Task: estimate the r2SCAN+rVV10 result for monoclinic PbNpO2(TeO3)2 [#12].
Answer: theoretical energy gap 1.56 eV

Task: estimate the HSE06 result for a randomly mixed alloy of (InxRh1−x)2O3 (x = 0.75) [#167].
Answer: theoretical energy gap 2.09 eV

Q: What does HSE06 give for a randomly mixed alloy of SnxSi1−xO2 (x = 0.619) [#136]?
A: The theoretical energy gap is 3.52 eV.

In the lab, Cu3AsSe4 (I-42m) shows a band gap of 0.88 eV (298 K).
Task: estimate the r2SCAN result for famatinite-type Cu3AsSe4.
Answer: theoretical energy gap 0.00 eV

Q: What does HSE06 give for a random alloy of MoS1.879Te0.121 [R3m]?
A: The theoretical energy gap is 1.45 eV.

Q: What does r2SCAN+rVV10 give for Ag2MgGeSe4 [I-4]?
A: The theoretical energy gap is 0.99 eV.

Q: What does HSE06 give for a randomly mixed alloy of CdSi(As1−xPx)2 (x = 0.25) [#122]?
A: The theoretical energy gap is 1.74 eV.

Task: estimate the r2SCAN+U+rVV10 result for Mn4SiO4(TeO3)Br2 [P21/m].
Answer: theoretical energy gap 2.85 eV

Task: estimate the HSE06 result for a random alloy of Ni0.375Zn0.625WO4 [P2/c].
Answer: theoretical energy gap 4.21 eV

Task: estimate the HSE06 result for a randomly mixed alloy of GdVxCr1−xO3 (x = 0.75) [#62].
Answer: theoretical energy gap 2.43 eV

Q: What does r2SCAN+rVV10 give for rhombohedral Bi8Te3 [#166]?
A: The theoretical energy gap is 0.00 eV.

Q: What does HSE06 give for a randomly mixed alloy of MgxZn1−xSiP2 (x = 0.625) [#122]?
A: The theoretical energy gap is 2.01 eV.